Simulation summary

At the HSE06 level, Rh3Ga (Imm2) shows a calculated band gap of 0.00 eV.